Simulation summary

Pd (space group Fm-3m), in tension along [111], other stresses relaxed by r²SCAN (remark: a lower, probably false magnetic state was set aside) → bond length d of the most stretched Pd–Pd pair at a tensile strain of 0% 2.765 Å, bond length d of the most stretched Pd–Pd pair at a tensile strain of 1% 2.780 Å, bond length d of the most stretched Pd–Pd pair at a tensile strain of 2.5% 2.804 Å, bond length d of the most stretched Pd–Pd pair at a tensile strain of 5% 2.845 Å, bond length d of the most stretched Pd–Pd pair at a tensile strain of 7.5% 2.887 Å